Calculations on CoCu2Ag2 (space group P3m1) (at 16 GPa) with HISS yield a net spin moment of 0.40 μB per atom.
Calculations on Mn2FeHf3Sb6 (space group P-31m) with mTASK yield a net spin moment of 1.05 μB per atom.
Calculations on WRe3S6Te2 (space group No. 156) with r2SCAN yield a net spin moment of 0.13 μB per atom.
With LDA, we obtain for GdB6 (gadolinium hexaboride) (space group No. 221) a net spin moment of 0.96 μB per atom.
Calculations on MnRhPtAu (space group No. 47) with AM05 yield a net spin moment of 0.00 μB per atom.
Calculations on CoNi5 (space group No. 123) with optB88-vdW yield a net spin moment of 0.77 μB per atom.
Calculations on HfRePtSe6 (space group P3m1) (on the lattice of HfZrPtSe6) with LDA yield a net spin moment of 0.07 μB per atom.
Calculations on Sr2IrRuFe2Si4 (space group C222) with LDA yield a net spin moment of 0.00 μB per atom.
Calculations on Ca2MnTeO6 (space group No. 225) with HSE06 (remark: not the ground state) yield a net spin moment of 0.50 μB per atom.
Calculations on RuSi (ruthenium monosilicide) (space group No. 129) (in the PtSi lattice) with MS2 yield a net spin moment of 0.29 μB per atom.
Calculations on Mg2Co3As (space group No. 166) with PBEsol+SOC yield a net spin moment of 0.34 μB per atom.
With HISS, we obtain for La2FeAlO6 (space group No. 87) ((001) biaxial strain, ε = -1.5%) (remark: not the ground state) a net spin moment of 0.50 μB per atom.
With PBEsol, we obtain for VRu2Si (space group Fm-3m) (at 5 GPa) (remark: not the ground state) a net spin moment of 0.20 μB per atom.
With r2SCAN, we obtain for EuAg5 (space group No. 216) a net spin moment of 1.22 μB per atom.
Calculations on CdCrF6 (space group R-3) with PBEsol yield a net spin moment of 0.25 μB per atom.
With optB88-vdW, we obtain for Ni7Cu (space group Fm-3m) a net spin moment of 0.47 μB per atom.